DFT results

[PBEsol, with independent particles] Bi₂LaMg (P4/nmm), gap: HSE06, wavelength: 248, period: 100, width: 30, height: 150: n_film(248 nm) = 1.20, k_film(248 nm) = 2.63